Calculated properties

We ran CCSD(T)//ωB97X-D3(BJ) on gaseous CuFCl (name: chlorofluorocopper) (remark: not checked against measurements; a ground state's spin is unsure) and found that its adiabatic IE is 11.69 eV.
When a Ga atom (bonded to 4 O; 2.49 Å from the defect) at interstitial H (charge +1; as a hydroxyl; nearest metals Ga at 2.4 Å, Ga at 2.5 Å, In at 2.7 Å, Ga at 2.8 Å and In at 3.5 Å) in amorphous InGaZnO4 with a low mass density of 5.53 g cm⁻³ is calculated with LAK on r²SCAN geometries (remark: such values missed their lab check; a learned potential made the glass), the ⁷¹Ga quadrupolar coupling constant C_Q is -22.7 MHz.
We ran DFT (r2SCAN) on Te at a substitutional site complexed with a Cl interstitial defect in Si (charge +1, C1 but nearly Cs symmetry, atom: the defect's Cl, with 1 Si and 1 Te as neighbours) (remark: may depend on the cell's size and k-points) and found that its bond angle θ(Si-Cl-Te) is 146 degrees.
When the gas-phase dissociation Zr(OEt) → Zr + OEt is calculated with CCSD(T)//ωB97X-D3(BJ) (remark: not checked against measurements; an atom's spin-orbit lowering may be too small; a structure keeps a stray imaginary mode), the ΔE_diss(0 K) is 4.95 eV.
When the etch step *ZnF + HF(g) → *ZnF-F + H (on 1 O) (HF splitting its H-F bond) on fluorinated wurtzite ZnO(0001), with 5.6 bridging F per nm² (site containing one O initially bound to Zn atoms 1.93, 1.93, 1.93 and 1.98 Å away, 1.08 nm² slab cell) is calculated with RPBE//r²SCAN+rVV10 (remark: not checked against measurements; other bonds change too; the polar slab has an unscreened field), the energy of the same dissociation (from the separated reactants to its lowest product found, which may be bonded otherwise than in the equation) is -0.34 eV.
When a Si dangling bond (backed by three C) near the interface of SiO2 on 4H-SiC(1-100) (0.3 Å into the 4H-SiC from interface 1) is calculated with HISS (remark: one site in one model; the same calculation in HSE06 failed its lab check), the U_eff = E(q+1) + E(q−1) − 2E(q) at q = 0 is 1.58 eV.
We ran ωB97M-V/SMD//B3LYP-D4 with 12 explicit outer waters on the aqueous-phase deprotonation [Ru(C2HO4)(H2O)5]²⁺ → [Ru(C2O4)(H2O)4]⁺ + H⁺ + H2O (ligand, in any protonation state: oxalate) (remark: this method missed its lab check; the method's mean absolute error on like measurements is 1.6 log units; a structure keeps a stray imaginary mode) and found that its pK_a at 25 °C is -2.3 and its ΔG° of reaction at 25 °C is -13.2 kJ/mol.
We ran PBE0-D3(BJ)//ωB97X-D3(BJ) on electron-impact dissociative attachment of SiH3I gas forming SiH2I and H⁻ (remark: not checked against measurements) and found that its 0 K thermochemical threshold energy is 3.02 eV.
We ran ωB97M-V//ωB97X-D3(BJ) on gaseous MoFCl4⁺ (cation of: tetrachlorofluoromolybdenum) and found that its ground state multiplicity M is 1.
When the reaction HOCl + SiH(SiH3)3 → HCl + SiH(SiH3)2(OSiH3) in aqueous solution (non-ionized species at 1 mol·L⁻¹ in pure water, solvent not modeled explicitly) is calculated with PBE0-D3(BJ)/SMD//B3LYP-D4 (remark: checked against only a few measurements), the Gibbs free energy of reaction at 25 °C is -368.1 kJ/mol.
When Ce-substituted InGaZnO4 (R3m, 25% of the In sublattice, 3.1×10²¹ cm⁻³) (crystal with separate Ga and Zn layers, neutral dopants in a periodic supercell, undoped r2SCAN lattice parameters, without SOC) is calculated with DFT (r2SCAN) (remark: not checked against measurements; dopant states pin the Fermi level, so the carrier count is an estimate), the mean energy of the second-lowest majority-spin Ce f level in the conduction band (above the valence band edge) is 4.10 eV, the bottom of the second-lowest majority-spin Ce f level in the conduction band (above the valence band edge) is 4.04 eV, the top of the second-lowest majority-spin Ce f level in the conduction band (above the valence band edge) is 4.14 eV, the filling of the second-lowest majority-spin Ce f level in the conduction band is 0.0 % and the share on Ce of the second-lowest majority-spin Ce f level in the conduction band is 87 %.
We ran RPBE//rev-vdW-DF2 on the reaction Al(CH3CH(CH2)CH3)(Cp)* → Al(Cp)* + CH3CH(CH2)CH3* on Al-terminated Al3Ta(110) (remark: this method puts whole depositions too far uphill) and found that its reaction energy with each species adsorbed separately is 0.00 eV.